Calculated properties

Compound; Symmetry; System; Method; Remark; Result
methyl-functionalized amorphous SiO2 (model of SiOCH) with 2.8 Si-CH3/nm² and 1.4 OH/nm²; -; Ge2H6 adsorbed, 1.45 nm² supercell; r²SCAN+rVV10; "one patch of a glass that a learned potential made; the slab may have a lower form"; "shortest distance from the molecule's H to the surface's H 2.25 Å; net Bader charge of the adsorbed molecule 0.03 e"
SiMe3(NHSiMe3) adsorbed on β-Si3N4(0001) with 6.0 NH2 and 6.0 NH per nm²; -; undissociated, 0.67 molecules/nm²; r²SCAN+rVV10; -; "shortest hydrogen bond (N-H···N, from the adsorbate's H to the acceptor) 2.31 Å; largest change in N-H bond length on adsorption 0.012 Å"
two-atom system of uncharged Sr and Pt in free space; -; classical trajectories on the repulsive branch of the lowest potential curve found, at the stated c.m. energy; scalar-relativistic Hartree-Fock; not checked against measurements; "momentum-transfer cross section (at 100 eV) 5.04 Å²; momentum-transfer cross section (at 300 eV) 3.33 Å²; momentum-transfer cross section (at 1000 eV) 1.94 Å²; momentum-transfer cross section (at 3000 eV) 1.07 Å²"
diamond cubic Si; No. 227; Pd(i) defect; DFT-HSE06; "a lower state may be missing; a further charge may be stable; this method missed its lab check"; only stable charge 0.00 e
reaction CH2NC(CH3)NC* + O* → CHNC(CH3)NC* + OH* on the Ru(0001) surface; -; -; harmonic transition-state theory on optB88-vdW//rev-vdW-DF2; the same calculation in rev-vdW-DF2 missed its lab check on barriers; "log10 of the forward rate constant in s⁻¹ (200 °C, per site at unit coverages) 0.0; log10 of the forward rate constant in s⁻¹ (300 °C, per site at unit coverages) 2.3; log10 of the forward rate constant in s⁻¹ (400 °C, per site at unit coverages) 3.9; log10 of the backward rate constant in s⁻¹ (300 °C, per site at unit coverages) 5.4"
amorphous Al2O3; -; one He atom, at one cell's bottleneck, in a ring of 5 Al and 5 O atoms, centred 1.58 Å from the nearest atom of the undisturbed glass, closest contact He to Al 1.74 Å; PBE0-D3(BJ) on r²SCAN+rVV10 geometries; "not checked against measurements; a learned potential made the glass; bonds of the glass change"; "barrier to permeation (highest point of the easiest path through the glass, relative to the free gas) 1.84 eV; barrier to diffusion (highest point of the easiest path through the glass, relative to the lowest site) 1.72 eV"
monoclinic (P21/c) Hf0.5Zr0.5O2 with Gd on 3.12% of the cation sites, Sc on 3.12% of the cation sites and compensating vacancies on 1.56% of the O sites; -; stress-free, one quasi-random Hf15Zr15GdScO63 cell; r²SCAN+rVV10; not checked against measurements; "shortest edge of the pseudocubic cell 5.126 Å; middle edge of the pseudocubic cell 5.217 Å; longest edge of the pseudocubic cell 5.275 Å"
Zn(C2H5)2 adsorbed on Mo(110) precovered with 10.7 F per nm²; -; 1.12 nm² cell; r²SCAN+rVV10//rev-vdW-DF2; "the same calculation in rev-vdW-DF2 missed its lab check on clean surfaces; the layer rearranges into a higher form than its reference, and a lower one may exist; an adsorbed state may be short-lived; the layer has a lower arrangement that the search missed"; adsorption energy (negative if bound) -1.75 eV
reaction Ti(N(CH3)2)2Cl* → Ti(N(CH3)2)Cl* + N(CH3)2* on Si-terminated C49-TiSi2(021) (axes a < c < b); -; -; harmonic transition-state theory on r²SCAN+rVV10//rev-vdW-DF2; the same calculation in rev-vdW-DF2 missed its lab check on barriers; "log10 of the forward rate constant in s⁻¹ (200 °C) 12.0; log10 of the forward rate constant in s⁻¹ (300 °C) 12.2; log10 of the forward rate constant in s⁻¹ (400 °C) 12.3; log10 of the backward rate constant in s⁻¹ (300 °C, per site at unit coverages) 7.2"
monoclinic Cs3Cu8Se6; No. 12; r2SCAN-optimized geometry with lattice parameters b < c < a; HSE06 + Boltzmann transport with a constant mean free path; "the same calculation in r2SCAN missed its lab check; the mean Hall coefficient's sign depends on the scattering that is assumed; so anisotropic that a polycrystal's value can lie far from the mean"; ordinary weak-field Hall coefficient at 295 K (negative if electron-like) (averaged over directions) 1.68 ×10⁻¹⁰ m³/C
a-InGaZnO4 (low density, 5.53 g/cc); -; "In atom (bonded to 6 O; 3.85 Å from the defect) at an O vacancy holding two H (charge 0; as two H on metals; the missing O was bonded to 1 In, 1 Ga and 1 Zn; nearest metals Zn at 2.6 Å, In at 2.6 Å, Ga at 2.7 Å, Zn at 2.9 Å and Zn at 3.2 Å)"; HSE06 on r²SCAN geometries; "such values missed their lab check, which had only other elements; a learned potential made the glass"; quadrupole coupling C_Q of ¹¹⁵In -231 MHz
SiCl3/Cu(111); -; -; r²SCAN+rVV10//rev-vdW-DF2; the same calculation in rev-vdW-DF2 missed its lab check; formation energy (against HCl(g), SiH4(g) and H2(g)) -3.46 eV
reaction Ti(Cp)* + H* → Ti* + CpH* on Al-terminated γ-TiAl(110); -; -; r²SCAN+rVV10//rev-vdW-DF2; "the same calculation in rev-vdW-DF2 missed its lab check; the energy of spin polarization is rev-vdW-DF2's; only an estimate, as no saddle converged; the slab's lower magnetic state isn't used"; activation barrier from the separately adsorbed reactants 3.21 eV
aqueous-phase Si-N cleavage by HF + AcOH in Si(NH2)2(OH)-NHSiH3 (SiN cluster model); -; 3 extra explicit H2O, [preassociated etchant] = 1 M, associative mechanism; ωB97M-V/SMD//B3LYP-D4; "this method missed its lab check; probably overstates the barrier, as another protonated group would leave first; a lower path may exist; ωB97M-V's Si-N barriers are far below those from measured etch rates"; "gas-phase electronic part of the Gibbs energy barrier at 25 °C 141.9 kJ/mol; continuum solvation part of the Gibbs energy barrier at 25 °C -75.0 kJ/mol; zero-point part of the Gibbs energy barrier at 25 °C -4.3 kJ/mol; thermal enthalpy part of the Gibbs energy barrier at 25 °C -8.0 kJ/mol; entropic (-TΔS) part of the Gibbs energy barrier at 25 °C 15.7 kJ/mol"
Ti2Cu; I4/mmm; r2SCAN structure; PBEsol + Boltzmann transport with a constant mean free path; the same calculation in r2SCAN missed its lab check; "apparent carrier density from the size of the mean Hall coefficient at 295 K 4.10 ×10²² cm⁻³; Hall mobility at 295 K per nm of mean free path 0.978 cm²/(V s)"
amorphous In-Ga-Zn oxide (In:Ga:Zn = 3:2:1); -; "O atom (bonded to 1 In and 2 Ga; to 2 In and 2 Ga without the defect; 1.96 Å from the defect) at interstitial H (charge -1; as a hydroxyl; nearest metals Zn at 2.5 Å, Ga at 2.5 Å, In at 2.7 Å, In at 2.8 Å and Ga at 3.0 Å)"; LAK on r²SCAN geometries; "such values missed their lab check; a learned potential made the glass; metals trap two of the electrons, and in HSE06 such forms are almost never as stable as charge +1; the sign means little, as η is near 1"; quadrupole coupling C_Q of ¹⁷O -2.61 MHz
TiN(111), with a full layer of O in the places of the next N; -; band of the antisymmetric Ti-O stretch of O bonded to three Ti (22 modes per cell), cell area 0.9 nm²; DFT-PBEsol; "not checked against measurements; an idealized termination; less sure, as it couples to atoms that were held"; infrared intensity (per cell, field normal to the surface) 0.0 km/mol
zinc-blende SiC (3C, F-43m) containing 7.6×10²⁰ Ga atoms/cm³ in place of 1.56% of the C atoms; -; periodically doped with neutral impurities, r2SCAN cell parameters from before doping, excluding SOC; LAK on r²SCAN geometries; not checked against measurements; "calculated mean energy of the second-lowest minority-spin impurity band in the gap (above the valence band edge) 1.36 eV; calculated bottom of the second-lowest minority-spin impurity band in the gap (above the valence band edge) 1.22 eV; calculated top of the second-lowest minority-spin impurity band in the gap (above the valence band edge) 1.51 eV; filling of the second-lowest minority-spin impurity band in the gap 52 %; share on Ga of the second-lowest minority-spin impurity band in the gap 30 %; share on Ga's neighbors of the second-lowest minority-spin impurity band in the gap 26 %"
the gas-phase dissociation AlHF2⁺ → AlHF⁺ + F; -; -; ωB97M-V//ωB97X-D3(BJ); not checked against measurements; dissociation energy at 0 K 2.45 eV
monoclinic HfO2; P21/c; Ca on Hf's site, in its lowest form at each charge; DFT-r2SCAN; not checked against measurements; "relaxation volume (charge -2, Fermi level at the valence band top) 9.7 Å³; relaxation volume (charge -2, Fermi level at the conduction band bottom) 8.0 Å³; slope of the formation energy with tensile biaxial strain in the (001) plane (charge -2, Fermi level at the valence band top) -206 meV/%; slope of the formation energy with tensile strain under uniaxial stress along [100] (charge -2, Fermi level at the valence band top) -129 meV/%"
one Zn atom on free-standing monolayer 1H-MoS2 with O in place of one S of the upper face; -; -; rev-vdW-DF2 on r²SCAN+rVV10 geometries; not checked against measurements; "barrier to pass through the sheet from where it lands (from above) 5.61 eV; barrier to pass through the sheet from where it lands (from below) 5.49 eV"
hexagonal LaGaBi2; No. 191; r2SCAN-relaxed structure; DFT-HSE06; without dispersion, so weakly bound layers or chains may lie too far apart; mean Fermi velocity 8.14 ×10⁵ m/s
the gas-phase dissociative ionization e⁻ + SiCl(NCO) → SiCl⁺ + NCO + 2 e⁻; -; -; r²SCAN-D4//ωB97X-D3(BJ); not checked against measurements; thermochemical threshold energy at 0 K 12.10 eV
atomic I adsorbed on Si-terminated CoSi2(111) precovered with 16.1 Si per nm²; -; surface cell area 1.12 nm²; RPBE//rev-vdW-DF2; the same calculation in rev-vdW-DF2 missed its lab check on clean surfaces; "adsorption energy (negative if bound) -2.06 eV; change in adsorption energy from the clean surface (positive if weaker) -0.10 eV"